compound	case	functional	remark	segregation energy of Ge from the film's middle, negative if favorable [eV per Ge]
M-phase (P21/c) ZrO$_2$ (111) film with 6 layers of metal ions and vacuum on both sides	bare film, 1 Zr replaced by Ge per 49 Å², dopants in the first cation layer	r²SCAN+rVV10	this method missed its lab check; includes a lasting rearrangement of the host	-0.728